{"formula": "Cl6Cs2NaRh", "sg": "Fm-3m, cubic", "xc": "PBEsol0", "mean atomic volume [Å^3/atom]": 26.3}